Computed values

1. C6H4Br2O2Se (Pc), at 2 GPa: LDA (remark: doubtful) me* 1.01 m0
2. Ba4O12RuSn2Zr (No. 166): r2SCAN (remark: doubtful) me* 4.80 m0
3. Se2S (C2): rev-vdW-DF2 (remark: doubtful: it relaxed to a cell whose proportions differ from the given one's by over 8%) me* 0.21 m0
4. BeCd7S6Se2 (No. 156), +2% biaxial strain in the (11-20) plane: TASK me* 0.22 m0
5. NaLiZnO2 (P3m1): vdW-DF me* 0.29 m0
6. Ge2TeS3 (C2), +1% uniaxial strain along [010]: PBEsol me* 0.56 m0
7. I6K2RbTl3 (No. 12): TASK me* 0.60 m0
8. C4H8N2O2Se (No. 2), +1% biaxial strain in the (010) plane, other dimensions held: r2SCAN+D3(BJ) (remark: doubtful: the cell may not be fully relaxed) me* 3.68 m0